Computed values

At the r2SCAN level, double perovskite Ba<sub>2</sub>LuSbO<sub>6</sub> shows a vibrational Helmholtz energy A<sub>vib</sub> at 50 K of 54 meV atom⁻¹, a vibrational Helmholtz energy A<sub>vib</sub> at 100 K of 52 meV atom⁻¹, a vibrational Helmholtz energy A<sub>vib</sub> at 200 K of 39 meV atom⁻¹, a vibrational Helmholtz energy A<sub>vib</sub> at 298 K of 17 meV atom⁻¹, a vibrational Helmholtz energy A<sub>vib</sub> at 600 K of -87 meV atom⁻¹ and a vibrational Helmholtz energy A<sub>vib</sub> at 1000 K of -282 meV atom⁻¹.

According to r2SCAN, high-temperature BaSiO<sub>3</sub> has a vibrational Helmholtz energy A<sub>vib</sub> at 50 K of 77 meV atom⁻¹, a vibrational Helmholtz energy A<sub>vib</sub> at 100 K of 74 meV atom⁻¹, a vibrational Helmholtz energy A<sub>vib</sub> at 200 K of 62 meV atom⁻¹, a vibrational Helmholtz energy A<sub>vib</sub> at 298 K of 42 meV atom⁻¹, a vibrational Helmholtz energy A<sub>vib</sub> at 600 K of -50 meV atom⁻¹ and a vibrational Helmholtz energy A<sub>vib</sub> at 1000 K of -227 meV atom⁻¹.

At the r2SCAN level, U<sub>3</sub>O<sub>8</sub>(OH)<sub>2</sub> [P-1, #2] shows a vibrational Helmholtz energy A<sub>vib</sub> at 50 K of 93 meV atom⁻¹, a vibrational Helmholtz energy A<sub>vib</sub> at 100 K of 90 meV atom⁻¹, a vibrational Helmholtz energy A<sub>vib</sub> at 200 K of 79 meV atom⁻¹, a vibrational Helmholtz energy A<sub>vib</sub> at 298 K of 61 meV atom⁻¹, a vibrational Helmholtz energy A<sub>vib</sub> at 600 K of -30 meV atom⁻¹ and a vibrational Helmholtz energy A<sub>vib</sub> at 1000 K of -202 meV atom⁻¹.

At the r2SCAN level, CaBi(BO<sub>3</sub>)<sub>2</sub> [R-3, #148] shows a vibrational Helmholtz energy A<sub>vib</sub> at 50 K of 88 meV atom⁻¹, a vibrational Helmholtz energy A<sub>vib</sub> at 100 K of 86 meV atom⁻¹, a vibrational Helmholtz energy A<sub>vib</sub> at 200 K of 77 meV atom⁻¹, a vibrational Helmholtz energy A<sub>vib</sub> at 298 K of 62 meV atom⁻¹, a vibrational Helmholtz energy A<sub>vib</sub> at 600 K of -19 meV atom⁻¹ and a vibrational Helmholtz energy A<sub>vib</sub> at 1000 K of -177 meV atom⁻¹.

At the r2SCAN level, Ba<sub>3</sub>GdRe<sub>2</sub>O<sub>9</sub> [P6<sub>3</sub>/mmc, #194] shows a vibrational Helmholtz energy A<sub>vib</sub> at 50 K of 49 meV atom⁻¹, a vibrational Helmholtz energy A<sub>vib</sub> at 100 K of 46 meV atom⁻¹, a vibrational Helmholtz energy A<sub>vib</sub> at 200 K of 31 meV atom⁻¹, a vibrational Helmholtz energy A<sub>vib</sub> at 298 K of 7 meV atom⁻¹, a vibrational Helmholtz energy A<sub>vib</sub> at 600 K of -105 meV atom⁻¹ and a vibrational Helmholtz energy A<sub>vib</sub> at 1000 K of -311 meV atom⁻¹.

At the r2SCAN level, Nd4O4Se3 [Amm2] shows a vibrational Helmholtz energy A<sub>vib</sub> at 50 K of 42 meV atom⁻¹, a vibrational Helmholtz energy A<sub>vib</sub> at 100 K of 39 meV atom⁻¹, a vibrational Helmholtz energy A<sub>vib</sub> at 200 K of 22 meV atom⁻¹, a vibrational Helmholtz energy A<sub>vib</sub> at 298 K of -3 meV atom⁻¹, a vibrational Helmholtz energy A<sub>vib</sub> at 600 K of -124 meV atom⁻¹ and a vibrational Helmholtz energy A<sub>vib</sub> at 1000 K of -341 meV atom⁻¹.

At the r2SCAN level, half-Heusler ZrNiSn [F-43m, #216] shows a vibrational Helmholtz energy A<sub>vib</sub> at 50 K of 32 meV atom⁻¹, a vibrational Helmholtz energy A<sub>vib</sub> at 100 K of 29 meV atom⁻¹, a vibrational Helmholtz energy A<sub>vib</sub> at 200 K of 13 meV atom⁻¹, a vibrational Helmholtz energy A<sub>vib</sub> at 298 K of -15 meV atom⁻¹, a vibrational Helmholtz energy A<sub>vib</sub> at 600 K of -142 meV atom⁻¹ and a vibrational Helmholtz energy A<sub>vib</sub> at 1000 K of -369 meV atom⁻¹.

At the r2SCAN level, KScH2As2O8 [C2/c] shows a vibrational Helmholtz energy A<sub>vib</sub> at 50 K of 105 meV atom⁻¹, a vibrational Helmholtz energy A<sub>vib</sub> at 100 K of 103 meV atom⁻¹, a vibrational Helmholtz energy A<sub>vib</sub> at 200 K of 93 meV atom⁻¹, a vibrational Helmholtz energy A<sub>vib</sub> at 298 K of 76 meV atom⁻¹, a vibrational Helmholtz energy A<sub>vib</sub> at 600 K of -6 meV atom⁻¹ and a vibrational Helmholtz energy A<sub>vib</sub> at 1000 K of -165 meV atom⁻¹.

At the r2SCAN+U level, SrCoO<sub>3</sub> [Pna2<sub>1</sub>, #33] shows a vibrational Helmholtz energy A<sub>vib</sub> at 50 K of 65 meV atom⁻¹, a vibrational Helmholtz energy A<sub>vib</sub> at 100 K of 64 meV atom⁻¹, a vibrational Helmholtz energy A<sub>vib</sub> at 200 K of 54 meV atom⁻¹, a vibrational Helmholtz energy A<sub>vib</sub> at 298 K of 37 meV atom⁻¹, a vibrational Helmholtz energy A<sub>vib</sub> at 600 K of -52 meV atom⁻¹ and a vibrational Helmholtz energy A<sub>vib</sub> at 1000 K of -225 meV atom⁻¹.

According to r2SCAN, KCuHfSe<sub>2</sub>S [Cmcm, #63] has a vibrational Helmholtz energy A<sub>vib</sub> at 50 K of 27 meV atom⁻¹, a vibrational Helmholtz energy A<sub>vib</sub> at 100 K of 22 meV atom⁻¹, a vibrational Helmholtz energy A<sub>vib</sub> at 200 K of -1 meV atom⁻¹, a vibrational Helmholtz energy A<sub>vib</sub> at 298 K of -34 meV atom⁻¹, a vibrational Helmholtz energy A<sub>vib</sub> at 600 K of -180 meV atom⁻¹ and a vibrational Helmholtz energy A<sub>vib</sub> at 1000 K of -434 meV atom⁻¹.

According to r2SCAN, CdSO4 [Cmcm] has a vibrational Helmholtz energy A<sub>vib</sub> at 50 K of 87 meV atom⁻¹, a vibrational Helmholtz energy A<sub>vib</sub> at 100 K of 85 meV atom⁻¹, a vibrational Helmholtz energy A<sub>vib</sub> at 200 K of 73 meV atom⁻¹, a vibrational Helmholtz energy A<sub>vib</sub> at 298 K of 56 meV atom⁻¹, a vibrational Helmholtz energy A<sub>vib</sub> at 600 K of -31 meV atom⁻¹ and a vibrational Helmholtz energy A<sub>vib</sub> at 1000 K of -198 meV atom⁻¹.

According to r2SCAN, alpha-Mg<sub>2</sub>GeO<sub>4</sub> has a vibrational Helmholtz energy A<sub>vib</sub> at 50 K of 76 meV atom⁻¹, a vibrational Helmholtz energy A<sub>vib</sub> at 100 K of 75 meV atom⁻¹, a vibrational Helmholtz energy A<sub>vib</sub> at 200 K of 69 meV atom⁻¹, a vibrational Helmholtz energy A<sub>vib</sub> at 298 K of 56 meV atom⁻¹, a vibrational Helmholtz energy A<sub>vib</sub> at 600 K of -17 meV atom⁻¹ and a vibrational Helmholtz energy A<sub>vib</sub> at 1000 K of -168 meV atom⁻¹.

According to r2SCAN, Cu<sub>6</sub>TiMoSe<sub>8</sub> [P-42m, #111] has a vibrational Helmholtz energy A<sub>vib</sub> at 50 K of 30 meV atom⁻¹, a vibrational Helmholtz energy A<sub>vib</sub> at 100 K of 25 meV atom⁻¹, a vibrational Helmholtz energy A<sub>vib</sub> at 200 K of 5 meV atom⁻¹, a vibrational Helmholtz energy A<sub>vib</sub> at 298 K of -26 meV atom⁻¹, a vibrational Helmholtz energy A<sub>vib</sub> at 600 K of -165 meV atom⁻¹ and a vibrational Helmholtz energy A<sub>vib</sub> at 1000 K of -408 meV atom⁻¹.

At the r2SCAN+U+rVV10 level, CsFeI<sub>3</sub> [C2/c, #15] shows a vibrational Helmholtz energy A<sub>vib</sub> at 50 K of 11 meV atom⁻¹, a vibrational Helmholtz energy A<sub>vib</sub> at 100 K of 0.0 meV atom⁻¹, a vibrational Helmholtz energy A<sub>vib</sub> at 200 K of -37 meV atom⁻¹, a vibrational Helmholtz energy A<sub>vib</sub> at 298 K of -87 meV atom⁻¹, a vibrational Helmholtz energy A<sub>vib</sub> at 600 K of -285 meV atom⁻¹ and a vibrational Helmholtz energy A<sub>vib</sub> at 1000 K of -607 meV atom⁻¹.

According to r2SCAN, CoPd<sub>2</sub> [Immm, #71] has a vibrational Helmholtz energy A<sub>vib</sub> at 50 K of 28 meV atom⁻¹, a vibrational Helmholtz energy A<sub>vib</sub> at 100 K of 25 meV atom⁻¹, a vibrational Helmholtz energy A<sub>vib</sub> at 200 K of 6 meV atom⁻¹, a vibrational Helmholtz energy A<sub>vib</sub> at 298 K of -25 meV atom⁻¹, a vibrational Helmholtz energy A<sub>vib</sub> at 600 K of -162 meV atom⁻¹ and a vibrational Helmholtz energy A<sub>vib</sub> at 1000 K of -402 meV atom⁻¹.

According to r2SCAN+rVV10, SrCaMgP<sub>2</sub> [Cmc2<sub>1</sub>, #36] has a vibrational Helmholtz energy A<sub>vib</sub> at 50 K of 37 meV atom⁻¹, a vibrational Helmholtz energy A<sub>vib</sub> at 100 K of 34 meV atom⁻¹, a vibrational Helmholtz energy A<sub>vib</sub> at 200 K of 19 meV atom⁻¹, a vibrational Helmholtz energy A<sub>vib</sub> at 298 K of -7 meV atom⁻¹, a vibrational Helmholtz energy A<sub>vib</sub> at 600 K of -127 meV atom⁻¹ and a vibrational Helmholtz energy A<sub>vib</sub> at 1000 K of -346 meV atom⁻¹.

According to r2SCAN, B1 RbF has a vibrational Helmholtz energy A<sub>vib</sub> at 50 K of 23 meV atom⁻¹, a vibrational Helmholtz energy A<sub>vib</sub> at 100 K of 18 meV atom⁻¹, a vibrational Helmholtz energy A<sub>vib</sub> at 200 K of -7 meV atom⁻¹, a vibrational Helmholtz energy A<sub>vib</sub> at 298 K of -43 meV atom⁻¹, a vibrational Helmholtz energy A<sub>vib</sub> at 600 K of -198 meV atom⁻¹ and a vibrational Helmholtz energy A<sub>vib</sub> at 1000 K of -463 meV atom⁻¹.

At the r2SCAN level, AgSc(CO3)2 [C2/c] shows a vibrational Helmholtz energy A<sub>vib</sub> at 50 K of 100 meV atom⁻¹, a vibrational Helmholtz energy A<sub>vib</sub> at 100 K of 98 meV atom⁻¹, a vibrational Helmholtz energy A<sub>vib</sub> at 200 K of 87 meV atom⁻¹, a vibrational Helmholtz energy A<sub>vib</sub> at 298 K of 70 meV atom⁻¹, a vibrational Helmholtz energy A<sub>vib</sub> at 600 K of -12 meV atom⁻¹ and a vibrational Helmholtz energy A<sub>vib</sub> at 1000 K of -171 meV atom⁻¹.

According to r2SCAN+rVV10, Ba<sub>2</sub>S<sub>3</sub> [I4<sub>1</sub>md, #109] has a vibrational Helmholtz energy A<sub>vib</sub> at 50 K of 28 meV atom⁻¹, a vibrational Helmholtz energy A<sub>vib</sub> at 100 K of 22 meV atom⁻¹, a vibrational Helmholtz energy A<sub>vib</sub> at 200 K of -2 meV atom⁻¹, a vibrational Helmholtz energy A<sub>vib</sub> at 298 K of -36 meV atom⁻¹, a vibrational Helmholtz energy A<sub>vib</sub> at 600 K of -185 meV atom⁻¹ and a vibrational Helmholtz energy A<sub>vib</sub> at 1000 K of -442 meV atom⁻¹.

At the r2SCAN level, Co2TiSi [Fm-3m] shows a vibrational Helmholtz energy A<sub>vib</sub> at 50 K of 47 meV atom⁻¹, a vibrational Helmholtz energy A<sub>vib</sub> at 100 K of 46 meV atom⁻¹, a vibrational Helmholtz energy A<sub>vib</sub> at 200 K of 36 meV atom⁻¹, a vibrational Helmholtz energy A<sub>vib</sub> at 298 K of 17 meV atom⁻¹, a vibrational Helmholtz energy A<sub>vib</sub> at 600 K of -83 meV atom⁻¹ and a vibrational Helmholtz energy A<sub>vib</sub> at 1000 K of -272 meV atom⁻¹.

At the r2SCAN+rVV10 level, BaGd<sub>2</sub>Te<sub>4</sub> [Pnma, #62] shows a vibrational Helmholtz energy A<sub>vib</sub> at 50 K of 16 meV atom⁻¹, a vibrational Helmholtz energy A<sub>vib</sub> at 100 K of 8 meV atom⁻¹, a vibrational Helmholtz energy A<sub>vib</sub> at 200 K of -24 meV atom⁻¹, a vibrational Helmholtz energy A<sub>vib</sub> at 298 K of -67 meV atom⁻¹, a vibrational Helmholtz energy A<sub>vib</sub> at 600 K of -245 meV atom⁻¹ and a vibrational Helmholtz energy A<sub>vib</sub> at 1000 K of -540 meV atom⁻¹.

At the r2SCAN level, NaAg(NO2)2 [Fdd2] shows a vibrational Helmholtz energy A<sub>vib</sub> at 50 K of 75 meV atom⁻¹, a vibrational Helmholtz energy A<sub>vib</sub> at 100 K of 71 meV atom⁻¹, a vibrational Helmholtz energy A<sub>vib</sub> at 200 K of 54 meV atom⁻¹, a vibrational Helmholtz energy A<sub>vib</sub> at 298 K of 29 meV atom⁻¹, a vibrational Helmholtz energy A<sub>vib</sub> at 600 K of -84 meV atom⁻¹ and a vibrational Helmholtz energy A<sub>vib</sub> at 1000 K of -285 meV atom⁻¹.

At the r2SCAN level, ScSnF<sub>7</sub> [P2<sub>1</sub>/c, #14] shows a vibrational Helmholtz energy A<sub>vib</sub> at 50 K of 55 meV atom⁻¹, a vibrational Helmholtz energy A<sub>vib</sub> at 100 K of 53 meV atom⁻¹, a vibrational Helmholtz energy A<sub>vib</sub> at 200 K of 42 meV atom⁻¹, a vibrational Helmholtz energy A<sub>vib</sub> at 298 K of 23 meV atom⁻¹, a vibrational Helmholtz energy A<sub>vib</sub> at 600 K of -75 meV atom⁻¹ and a vibrational Helmholtz energy A<sub>vib</sub> at 1000 K of -262 meV atom⁻¹.

According to r2SCAN, Au2InGaO6 [C2/c] has a vibrational Helmholtz energy A<sub>vib</sub> at 50 K of 65 meV atom⁻¹, a vibrational Helmholtz energy A<sub>vib</sub> at 100 K of 62 meV atom⁻¹, a vibrational Helmholtz energy A<sub>vib</sub> at 200 K of 52 meV atom⁻¹, a vibrational Helmholtz energy A<sub>vib</sub> at 298 K of 33 meV atom⁻¹, a vibrational Helmholtz energy A<sub>vib</sub> at 600 K of -60 meV atom⁻¹ and a vibrational Helmholtz energy A<sub>vib</sub> at 1000 K of -239 meV atom⁻¹.